Computed values

Q: What does GGA-PBEsol give for cubic ordered Al$_{0.25}$Ga$_{0.75}$N in Pm-3m?
A: The highest zone-centre vibration of the computed cell is 603.0 cm⁻¹ and the energy of mixing from AlN and GaN in the Fm-3m structure is 25.22 meV/atom.